- TaSi2C2Sn [No. 44]: MACE-MPA-0 (machine-learned potential) softest optical mode frequency at q = 0 (negative if unstable) 53.42 cm-1